Simulation summary

| compound | case | theory | remark | TS bond length of the Ti–N bond that is cleaved [Å] | lower bound on the imaginary frequency of the transition state [cm^-1] |
|---|---|---|---|---|---|
| bare Al(111) | reaction Ti(NMe2)3* → Ti(NMe2)2* + NMe2* (further dissociation; following Ti(NMe2)4 → Ti(NMe2)3* + NMe2*; the grafted Ti is bonded to three Al of the surface), 1.10 nm² cell | r2SCAN+rVV10 | a structure isn't fully relaxed | 3.29 | 44 |